Simulation summary

rev-vdW-DF2 gives an ordered monolayer of the amine C12H27N (R-NH2 → RNH2*, R = dodecyl) on bare CoSi2(111), ending in a Si-Co-Si trilayer (3.28 molecules per nm², 2 per cell) (remark: not checked against measurements) a monolayer formation energy per molecule from the uncoated substrate and the vapor (negative values favorable) of -1.77 eV, an areal reaction energy ΔE/A (uncoated surface and gas as reference, ΔE < 0 favorable) of -5.8 eV/nm² and a WF of the uncoated surface of 5.32 eV. rev-vdW-DF2 gives the band of the symmetric Si-C stretch of CH3 bonded to Si (one mode per cell) at the reacting site before the step O-SiMe3* + TiCl4 → O-TiCl3* + SiMe3Cl (earlier: SiMe3(NMe2) binds at O-H and loses NMe2 as HNMe2) on hydroxyl-terminated α-Al2O3(0001) (15.3 μ-OH/nm²) (in-plane cell area of 1.4 nm²) (remark: not checked against measurements) an IIR per cell (E ⊥ surface) of 16 km/mol. DD-r2SCAN gives a vacancy of Hf next to a vacancy of O in monoclinic HfO2 (P21/c) (on the O site with 3 Hf neighbours at a mean 2.08 Å, net spin 1 μB at charge +1 and 0 μB at charge 0) a total mass-weighted distortion ΔQ (+1/0) of 4.69 amu^½ Å and a max. atomic displacement, +1/0 of 0.41 Å. CCSD(T)//ωB97X-D3(BJ) gives the gas-phase ligand exchange MoHCl3 + SiH4 → MoH2Cl2 + SiH3Cl (remark: not checked against measurements) an enthalpy of reaction at 298 K of 60.7 kJ/mol. RPBE predicts that P diffusion along the coincidence interface of Ru(0001) with O-terminated α-quartz SiO2(0001) (periodic interface cell with 13:4 surface cells, 13.9° between the lattices, SiO2 strain -0.9% × -0.9%) (remark: the same calculation in r2SCAN missed its lab check; an idealized interface) has a total activation energy for diffusion along [2-1-10] of 2.59 eV, a total activation energy for diffusion along [01-10] of 2.59 eV, an activation energy in the easiest direction minus the bulk value of -0.76 eV and a segregation-corrected activation energy difference, Qgb + E_seg − Q_bulk (easiest direction) of -2.62 eV. r2SCAN+rVV10 predicts that a polar Pca2_1 Hf0.5Zr0.5O2(001) slab between the Ti faces of two TiN(111) electrodes shorted together (8 cation planes thick, ordered alloy, rock-salt TiN strained to fit the film, abrupt single-domain model, polarization counted from cubic fluorite, with Y in place of all the outermost cations and 1/2 O removed for each outermost cation at its top interface, polarized toward the top interface) (remark: not checked against measurements) has a polarization along the film normal for the mid-film structure at zero electric field, with respect to cubic fluorite of 50.0 μC/cm2, an electric flux density D at mid-thickness of the film of 49.2 μC/cm2, a through-thickness strain in the middle of the film relative to bulk strained to the same in-plane lattice of 0.2 % and an average out-of-plane polar displacement of cations relative to anions in the bulk of 0.29 Å. LAK on r2SCAN geometries gives an O atom (bonded to 2 Ga and 1 Zn; 2.88 Å from the defect) at an O vacancy holding one H (charge +1; as H on metal; the missing O was bonded to 1 Ga and 2 Zn; nearest metals Zn at 1.7 Å, Zn at 2.0 Å, Ga at 2.9 Å, Ga at 3.0 Å and Ga at 3.4 Å) in amorphous oxide of Ga and Zn in the atomic ratio 1:1 (remark: such values missed their lab check; a learned potential made the glass) a nuclear quadrupole coupling constant C_Q of ¹⁷O of -4.35 MHz. PBEsol at r2SCAN's lattice predicts that Be on Ga's site next to P on N's site in wurtzite GaN (P63mc) (charge +1, C1 symmetry, local vibrational mode: the 2nd highest of 8) has a harmonic vibrational wavenumber of 786 cm-1. DFT (r2SCAN) gives Ga-vacancy defect near the interface of a pseudomorphically strained Al0.25Ga0.75N epilayer on GaN(0001) (1.6 Å into the Al0.25Ga0.75N from interface 1, the Ga face, (0001), of GaN against Al0.25Ga0.75N, at a site bonded to 4 N, Fermi level at the VBM of GaN, against α-Ga) (remark: one site in one model; the defect moves or rebonds away from this site; not checked against measurements) a ΔEf, charge state +3 of 7.11 eV and a ΔEf, charge state +2 of 7.50 eV. PBEsol ΔSCF on r2SCAN+rVV10 geometries gives an O atom (bonded to C and Hf) of intact adsorbed Hf(OEt)4 on bare Mo(110) (coverage 0.65 per nm²) (remark: its lab check passed, but had no case like this) an O 1s binding energy (referenced to the Fermi level, calibrated to one measured line) of 531.48 eV. ωB97X-D3(BJ) gives the gas-phase formation of MoO2(CH3)2 and Al(CH3)2Br from MoO2(CH3)Br and Al(CH3)3 via ligand exchange a first reactant's reacting Mo–Br bond length of 2.40 Å, a Mayer bond order of the reacting Mo-Br bond in the first reactant of 1.00, a Hirshfeld charge q_Mo in reactant 1 of 0.86 e, an Al–C bond length (reacting bond, second reactant) of 1.96 Å, an Al–C Mayer bond order in the second reactant (reacting bond) of 1.05 and a Hirshfeld charge of the aluminum atom in the second reactant of 0.59 e. DD-r2SCAN predicts that Hf on In's site next to a vacancy of Ga in InGaZnO4 (P2/m) (with its cations ordered, on the In site with 6 O neighbours at a mean 2.19 Å, net spin 0 μB at charge +2 and 1 μB at charge +1, in a metastable form at charge +2 and +1) (remark: the same atoms are lower as another defect; the spin is unsure; may be a broken-symmetry spin state; the carrier changes its orbital on the way; from an extrapolated curve; such barriers missed their lab check, and real ones can be far lower) has a classical thermal barrier for hole capture from the 1D configuration-coordinate model, starting charge state +1 of 0.02 eV. harmonic transition-state theory on RPBE//rev-vdW-DF2 predicts that the reaction AlCl3* → AlCl2* + Cl* on Al/Ni-terminated NiAl(110) precovered with 3.0 (EtCp) per nm² (in-plane cell area 1.64 nm²) (remark: may be too fast, as any rise to the separated fragments isn't counted) has a log10(kf/s⁻¹) at 200 °C of 8.6, a log10(kf/s⁻¹) at 300 °C of 9.3 and a log10(kf/s⁻¹) at 400 °C of 9.8. harmonic transition-state theory on RPBE//rev-vdW-DF2 gives the reaction Ir(EtCp)(chd)* → Ir(EtCp)* + chd* on Ir(211) precovered with 7.7 CO per nm² (1.82 nm² cell, chd: 1,3-cyclohexadiene) (remark: the barrier may be far too high, as the path may not begin at the reactant's lowest pose; the saddle has no imaginary mode on a rigid slab; may be too fast, as any rise to the separated fragments isn't counted) a common logarithm of the reaction probability per surface collision from the gas phase at 300 °C, layer blocking not included of -38.7. harmonic transition-state theory on r2SCAN+rVV10//rev-vdW-DF2 predicts that Ru(CH2CHCHCH2)(CO)3* dissociation to Ru(CH2CHCHCH)(CO)3* + H* on CH2CHCHCH2/Ru(0001) with 1.9 CH2CHCHCH2 species/nm² (in-plane cell area 1.59 nm²) (remark: the same calculation in rev-vdW-DF2 missed its lab check on clean surfaces' barriers; a ligand is bound by another atom than usual; may be too fast, as any rise to the separated fragments isn't counted) has a log10(kf/s⁻¹) at 200 °C of 11.2, a log10(kf/s⁻¹) at 300 °C of 11.5 and a log10(kf/s⁻¹) at 400 °C of 11.8. r2SCAN+rVV10 gives polar Pca2₁ ZrO2 containing Be on 3.12% of cation sites together with compensating O-site vacancies on 1.56% of O sites (biaxially strained (+2%) (001) film, single Zr31BeO63 SQS, coherent polarization reversal, O-crossing path through Pbcm (cation planes traversed)) (remark: not checked against measurements) a ferroelectric switching barrier of 142.5 meV per formula unit, a total energy change on polarization reversal with the dopant configuration frozen of 16.9 meV per formula unit and a switched charge density along c divided by two (Ps) of 73.7 μC/cm2. DFT (r2SCAN) gives an excess sulfur atom in a-Ta36Si14N50 (in one cell, at the highest saddle of the easiest endless path, with nearby atoms Si 2.03, Ta 2.34, Ta 2.61, Ta 2.63 Å away) (remark: a learned potential made the glass) a QTAIM charge on S of -1.44 e, an approximate V̄_S per atom of 8.9 Å3 and a Δr_max over all host atoms (found for Si) of 1.75 Å. LAK on r2SCAN geometries predicts that a Ga atom (bonded to 5 O; to 4 O without the defect; 3.66 Å from the defect) at an O vacancy holding two H (charge +2; as one H on metal and a hydroxyl; the missing O was bonded to 3 Ga; nearest metals Ga at 1.7 Å, Ga at 2.1 Å, Ga at 2.9 Å, Ga at 3.3 Å and Ga at 3.4 Å) in am-Ga2O3 (remark: such values missed their lab check; a learned potential made the glass) has a gallium-71 quadrupolar coupling C_Q of -26.7 MHz. hybrid DFT (HSE06) predicts that a cobalt atom occupying a lanthanum lattice site in hexagonal La2O3 (charge +1, spin 5/2, about C3v symmetry, nucleus: O with 1 Co at 1.84 Å and 3 La at 2.40 Å, 1.84 Å from the atom with the most spin) has a p-orbital spin population in the atom's PAW sphere of 0.294 electrons. LAK on r2SCAN geometries gives an O atom (bonded to 3 Ga; 3.96 Å from the defect) at an O vacancy with one H 4.1 Å away (charge -1; as H on metal; the missing O was bonded to 2 Ga and 1 Zn; the metals nearest to the vacant site are Zn at 1.3 Å, Ga at 1.4 Å, Ga at 2.5 Å, Ga at 3.3 Å and Ga at 3.7 Å) in amorphous oxide of Ga and Zn in the atomic ratio 2:1 (remark: such values missed their lab check; a learned potential made the glass; metals trap two of the electrons; includes a lasting rearrangement of the glass) a nuclear quadrupole coupling constant C_Q of ¹⁷O of 5.54 MHz. hybrid DFT (HSE06) predicts that a Ge vacancy near the SiO2/strained Si0.5Ge0.5(001) interface (in-plane lattice parameter of Si) (2.1 Å deep in Si0.5Ge0.5 from interface 1, site coordinated by 2 Ge and 2 Si) (remark: one site in one model; the defect moves or rebonds away from this site; includes a wider rearrangement of the stack; the carrier is trapped on other atoms nearby; its rebonding leaves an atom further out short of a bond; this method missed its lab check) has a U_eff (q = -1) of 0.22 eV. LAK ΔSCF on r2SCAN geometries predicts that an O atom (neighbours Ga at 1.87 Å (which has 4 O), Ga at 1.90 Å (4 O), Ga at 2.03 Å (4 O); 2.38 Å from the defect) at an O vacancy (charge 0; the missing O was bonded to 1 In and 2 Ga; nearest metals Ga at 1.4 Å, In at 1.7 Å, Ga at 2.6 Å, Ga at 3.5 Å and Ga at 3.5 Å) in amorphous oxide of In and Ga in the atomic ratio 1:5 (remark: not checked against measurements; a learned potential made the glass; includes a lasting rearrangement of the glass) has an O 1s binding energy relative to the average for oxygen in the defect-free film of -0.15 eV. harmonic transition-state theory on optB88-vdW//rev-vdW-DF2 gives the reaction Ti(N(CH3)2)3(Cp)* → Ti(cyclo[CCHCHCHCH])(N(CH3)2)3* + H* on Si-terminated TiSi(210) (axes b < c < a) (remark: the same calculation in rev-vdW-DF2 missed its lab check on barriers; an adsorbate's ring lies on the surface, and has nearly left its metal; the barrier may be too low, as DFT didn't follow the whole path) a log10 of the site-normalized backward rate constant in s⁻¹ at unit coverages, 300 °C of 0.5. HSE06-D3(BJ)//r2SCAN+rVV10 predicts that the reaction N-SiH2Me* + NH3 → N-SiHMe(NH2)* + H2 (co-reactant's ligand exchange; following N-H* + SiH3Me → N-SiH2Me* + H2; the grafted Si is bonded to one NH of the surface) on β-Si3N4(0001) (NH2: 6.0/nm², NH: 6.0/nm²) (in-plane supercell area of 1.50 nm²) (remark: not checked against measurements) has an initial-state adsorption energy ΔE_ads (negative if energetically favourable) of -0.30 eV, an E(separated products) − E(separated reactants) of -0.38 eV, a reaction energy from separated reactants to separated products at the most favorable site found of -0.46 eV, an E(adsorbed products before desorption) − E(separated reactants) of -0.45 eV and a gaseous product desorption energy of 0.07 eV.